Relaxed structures from a DFT study of Al on In's site next to N on O's site in In2O3 (Ia-3)

They can include metastable forms, forms that only their symmetry keeps from distorting, and reference structures, such as a clean host or a free molecule. Many lattices were held, and may come from another functional. Learned potentials proposed many of the starting structures, and made any amorphous part.

A supercell with the defect (1 Al, 31 In, 1 N and 47 O atoms, charge +2, net moment 1 μB), relaxed in r2SCAN:
80
Lattice="0 10.157 0 0 0 -10.157 -10.157 0 0" pbc="T T T"
In -10.148 0.029 -10.15
In -7.666 7.959 -10.155
In -5.003 0.02 -10.104
In -2.519 2.23 -10.125
In -10.155 5.067 -10.15
In -5.086 5.109 -10.115
In -2.522 7.274 -10.144
O -6.499 1.331 -9.161
O -3.664 3.745 -9.166
O -8.737 6.415 -9.205
O -1.41 8.831 -9.206
O -6.068 8.742 -8.92
O -0.971 1.425 -8.815
O -9.182 3.628 -8.835
O -4.116 6.525 -8.815
O -8.823 9.19 -8.755
O -3.735 0.994 -8.685
O -6.429 4.099 -8.73
O -1.343 6.041 -8.732
In -0.015 7.609 -7.968
In -5.097 2.538 -7.922
In -7.964 5.09 -7.633
In -2.89 5.077 -7.614
In -7.29 10.15 -7.617
In -2.208 10.148 -7.606
In -0.042 2.564 -7.289
In -5.089 7.608 -7.284
O -8.851 0.98 -6.528
O -1.363 4.106 -6.496
O -6.428 6.034 -6.493
O -3.771 9.181 -6.499
O -4.13 3.623 -6.397
O -9.187 6.529 -6.418
O -0.976 8.727 -6.431
O -6.086 1.383 -6.287
O -8.757 3.777 -6.063
O -3.659 6.399 -6.052
O -6.532 8.794 -6.078
O -1.443 1.332 -6.023
In -7.701 2.241 -5.154
In -2.557 2.862 -5.071
In -5.086 5.045 -5.099
In -0.019 5.101 -5.096
In -7.632 7.289 -5.056
In -2.522 7.936 -5.108
In -0.01 10.139 -5.112
In -5.115 10.064 -5
O -3.772 1.337 -4.06
O -1.409 6.423 -4.103
O -6.488 3.539 -4.034
O -8.718 8.909 -4.025
O -0.942 3.626 -3.755
O -9.067 1.349 -3.702
O -3.705 4.138 -3.655
O -8.804 6.061 -3.656
O -6.038 6.424 -3.749
O -4.029 8.669 -3.747
O -1.315 9.205 -3.648
N -6.515 0.083 -2.937
In -10.142 7.627 -2.886
In -4.965 2.636 -2.784
Al -8.384 0.04 -2.586
In -7.279 5.078 -2.531
In -2.145 5.087 -2.539
In -2.871 10.143 -2.525
In -4.959 7.52 -2.256
In -10.145 2.555 -2.204
O -6.158 9.429 -1.877
O -1.32 0.981 -1.432
O -8.798 4.089 -1.422
O -3.694 6.008 -1.398
O -9.032 8.867 -1.446
O -4.086 1.435 -1.296
O -6.035 3.715 -1.313
O -0.918 6.543 -1.329
O -8.676 1.254 -1.111
O -1.41 3.748 -0.974
O -6.476 6.553 -1.01
O -3.669 8.805 -0.956
In -7.617 2.844 -0.021

A supercell with the defect (1 Al, 31 In, 1 N and 47 O atoms, charge +2, net moment 1 μB), relaxed in HSE06:
80
Lattice="0 10.157 0 0 0 -10.157 -10.157 0 0" pbc="T T T"
In -10.152 0.031 -10.15
In -4.994 0.027 -10.1
In -2.516 2.236 -10.125
In -10.152 5.071 -10.148
In -5.081 5.114 -10.111
In -2.519 7.28 -10.144
In -7.667 7.954 -10.148
O -6.496 1.337 -9.157
O -3.66 3.75 -9.159
O -8.737 6.415 -9.195
O -1.409 8.834 -9.198
O -6.074 8.754 -8.924
O -0.98 1.426 -8.816
O -9.175 3.632 -8.834
O -4.11 6.53 -8.815
O -8.826 9.186 -8.758
O -3.735 1.003 -8.681
O -6.425 4.097 -8.729
O -1.34 6.049 -8.734
In -0.015 7.611 -7.963
In -5.096 2.54 -7.919
In -7.96 5.09 -7.631
In -2.884 5.079 -7.614
In -2.213 10.147 -7.604
In -7.295 10.153 -7.618
In -0.043 2.563 -7.294
In -5.089 7.61 -7.286
O -8.857 0.987 -6.529
O -1.362 4.098 -6.495
O -6.426 6.039 -6.493
O -3.775 9.174 -6.497
O -4.127 3.621 -6.395
O -9.184 6.525 -6.419
O -0.988 8.726 -6.43
O -6.099 1.374 -6.285
O -8.761 3.775 -6.068
O -3.656 6.396 -6.061
O -6.536 8.791 -6.085
O -1.449 1.33 -6.028
In -7.704 2.244 -5.157
In -2.558 2.859 -5.071
In -5.082 5.048 -5.103
In -0.019 5.098 -5.096
In -7.634 7.287 -5.059
In -2.525 7.932 -5.106
In -0.018 10.138 -5.115
In -5.119 10.057 -4.999
O -3.785 1.336 -4.051
O -1.405 6.419 -4.1
O -6.482 3.532 -4.033
O -8.743 8.898 -4.038
O -0.945 3.622 -3.753
O -9.067 1.345 -3.707
O -3.697 4.139 -3.659
O -8.802 6.062 -3.659
O -6.04 6.414 -3.748
O -4.029 8.663 -3.749
O -1.323 9.202 -3.648
N -6.525 0.036 -2.939
In -10.145 7.626 -2.891
In -4.952 2.657 -2.779
Al -8.394 0.036 -2.589
In -7.279 5.08 -2.531
In -2.14 5.089 -2.536
In -2.873 10.145 -2.525
In -4.955 7.517 -2.257
In -10.145 2.555 -2.202
O -6.141 9.424 -1.888
O -1.321 0.986 -1.432
O -8.795 4.088 -1.421
O -3.689 6.015 -1.395
O -9.029 8.864 -1.444
O -4.08 1.447 -1.293
O -6.036 3.729 -1.313
O -0.917 6.545 -1.33
O -8.687 1.261 -1.107
O -1.404 3.752 -0.977
O -6.47 6.561 -1.01
O -3.666 8.811 -0.96
In -7.614 2.849 -0.019

A supercell with the defect (1 Al, 31 In, 1 N and 47 O atoms, charge +2, net moment 1 μB), relaxed in PBEsol:
80
Lattice="0 10.157 0 0 0 -10.157 -10.157 0 0" pbc="T T T"
In -10.147 0.029 -10.151
In -4.996 0.02 -10.095
In -2.519 2.23 -10.125
In -5.086 5.107 -10.113
In 0 5.067 -10.149
In -2.521 7.273 -10.141
In -7.667 7.953 -10.148
O -6.496 1.332 -9.165
O -3.668 3.744 -9.162
O -8.741 6.414 -9.2
O -1.41 8.832 -9.202
O -6.072 8.747 -8.921
O -0.976 1.42 -8.814
O -9.181 3.63 -8.835
O -4.114 6.525 -8.812
O -8.825 9.187 -8.755
O -3.733 1.001 -8.681
O -6.432 4.096 -8.733
O -1.344 6.042 -8.733
In -0.018 7.61 -7.967
In -5.1 2.539 -7.92
In -7.966 5.09 -7.632
In -2.893 5.078 -7.611
In -2.212 10.147 -7.601
In -7.291 10.154 -7.619
In -0.047 2.565 -7.291
In -5.089 7.611 -7.28
O -8.855 0.984 -6.531
O -1.367 4.103 -6.491
O -6.43 6.036 -6.491
O -3.779 9.184 -6.487
O -4.129 3.625 -6.397
O -9.188 6.527 -6.42
O -0.983 8.728 -6.43
O -6.093 1.382 -6.294
O -8.766 3.777 -6.068
O -3.663 6.4 -6.052
O -6.538 8.791 -6.089
O -1.443 1.334 -6.026
In -7.703 2.244 -5.16
In -2.56 2.861 -5.068
In -5.088 5.044 -5.099
In -0.022 5.102 -5.096
In -7.635 7.288 -5.061
In -2.524 7.939 -5.107
In -0.012 10.142 -5.113
In -5.136 10.062 -4.983
O -3.768 1.335 -4.056
O -1.407 6.425 -4.099
O -6.489 3.545 -4.04
O -8.72 8.911 -4.031
O -0.946 3.63 -3.753
O -9.071 1.357 -3.71
O -3.71 4.135 -3.653
O -8.805 6.065 -3.659
O -6.042 6.425 -3.748
O -4.022 8.666 -3.741
O -1.313 9.205 -3.647
N -6.506 0.082 -2.96
In -10.14 7.629 -2.886
In -4.972 2.628 -2.788
Al -8.378 0.047 -2.593
In -7.279 5.079 -2.534
In -2.143 5.086 -2.539
In -2.872 10.143 -2.524
In -4.948 7.509 -2.256
In -10.147 2.556 -2.203
O -6.126 9.446 -1.92
O -1.319 0.981 -1.429
O -8.8 4.091 -1.421
O -3.689 6.002 -1.389
O -9.021 8.864 -1.443
O -4.082 1.431 -1.294
O -6.04 3.719 -1.318
O -0.92 6.543 -1.33
O -8.677 1.258 -1.11
O -1.407 3.746 -0.976
O -6.469 6.557 -1.012
O -3.675 8.802 -0.955
In -7.618 2.848 -0.022

A supercell with the defect (1 Al, 31 In, 1 N and 47 O atoms, charge +2, net moment 1 μB), relaxed in RPBE:
80
Lattice="0 10.157 0 0 0 -10.157 -10.157 0 0" pbc="T T T"
In -10.143 0.029 -10.155
In -7.674 7.957 -10.154
In -5.004 0.018 -10.098
In -2.521 2.227 -10.123
In -5.09 5.106 -10.115
In -0.002 5.063 -10.148
In -2.524 7.269 -10.143
O -6.508 1.321 -9.168
O -3.662 3.747 -9.167
O -8.73 6.405 -9.207
O -1.422 8.836 -9.211
O -6.069 8.729 -8.928
O -0.969 1.428 -8.819
O -9.183 3.615 -8.838
O -4.12 6.534 -8.818
O -3.74 0.994 -8.671
O -6.428 4.097 -8.723
O -1.34 6.034 -8.721
O -8.832 9.189 -8.744
In -0.019 7.606 -7.971
In -5.103 2.535 -7.92
In -7.967 5.088 -7.63
In -2.898 5.075 -7.611
In -2.206 10.146 -7.602
In -7.29 10.15 -7.618
In -0.045 2.563 -7.284
In -5.092 7.609 -7.279
O -8.856 0.977 -6.537
O -1.362 4.107 -6.499
O -6.425 6.031 -6.498
O -3.781 9.187 -6.501
O -4.133 3.611 -6.39
O -9.189 6.539 -6.413
O -0.971 8.717 -6.425
O -6.084 1.392 -6.286
O -8.752 3.781 -6.057
O -6.543 8.799 -6.081
O -1.447 1.324 -6.017
O -3.656 6.393 -6.045
In -7.704 2.233 -5.15
In -2.557 2.861 -5.064
In -5.091 5.038 -5.094
In -0.022 5.103 -5.095
In -7.633 7.289 -5.055
In -2.522 7.938 -5.11
In -0.002 10.136 -5.106
In -5.127 10.069 -4.991
O -3.75 1.328 -4.066
O -1.418 6.421 -4.099
O -6.501 3.548 -4.039
O -8.68 8.922 -4.021
O -0.939 3.617 -3.76
O -6.041 6.437 -3.752
O -9.073 1.356 -3.701
O -4.03 8.66 -3.748
O -3.721 4.13 -3.639
O -8.812 6.059 -3.646
O -1.305 9.204 -3.638
N -6.485 0.166 -2.973
In -10.136 7.63 -2.881
In -4.991 2.601 -2.797
Al -8.35 0.049 -2.585
In -7.278 5.075 -2.533
In -2.147 5.082 -2.539
In -2.869 10.142 -2.526
In -4.961 7.519 -2.253
In -10.144 2.551 -2.204
O -6.178 9.471 -1.923
O -1.312 0.976 -1.44
O -8.807 4.093 -1.43
O -3.698 5.998 -1.399
O -9.023 8.863 -1.446
O -4.086 1.436 -1.29
O -6.038 3.701 -1.313
O -0.914 6.554 -1.32
O -8.647 1.246 -1.108
O -1.419 3.747 -0.973
O -6.482 6.553 -1.012
O -3.677 8.804 -0.956
In -7.618 2.844 -0.023
